HISS run on near-interfacial C_i defect in the SiO2-on-4H-SiC(11-20) structure, 6.4 Å into the 4H-SiC from interface 1, bonded to 1 C + 2 Si at charge +2, bonded to 1 C + 3 Si at charge -2 (remark: one site in one model; the same calculation in HSE06 missed its lab check) finished: trap energy ET − EV for the +2/+1 transition, with EV of 4H-SiC = 1.03 eV, trap energy ET − EV for the +1/0 transition, with EV of 4H-SiC = 1.81 eV, trap energy ET − EV for the 0/-1 transition, with EV of 4H-SiC = 2.93 eV, trap energy ET − EV for the -1/-2 transition, with EV of 4H-SiC = 3.24 eV